[r2SCAN+rVV10] bare W(110) slab, reaction MoF6 → MoF5* + F* at a full inhibitor layer of butanethiol (bound by BuSH → C4H9S* + ½ H2; 6.1 per nm²), less one molecule per cell,, cell footprint 1.48 nm² (remark: an unconfirmed saddle; the inhibitors move aside, over an unknown barrier; the reference layer relaxed to a lower form): reacting Mo-F distance at the transition state = 2.88 Å, reacting F-W distance at the transition state = 2.52 Å
[r2SCAN+rVV10] amorphous HfO₂ bearing 6.7 fluorine atoms per square nanometer, reaction MoCl5 → MoCl4* + Cl* at a full inhibitor layer of butanethiol (bound by BuSH + F* → C4H9S* + HF; 4.2 per nm²), less one molecule per cell,, cell footprint 1.19 nm² (remark: one patch of a glass that a learned potential made; the slab has a lower form): reacting Mo-F distance at the transition state = 2.12 Å, reacting Cl-Hf distance at the transition state = 2.52 Å, reacting Mo-Cl distance at the transition state = 3.20 Å, reacting F-Hf distance at the transition state = 2.12 Å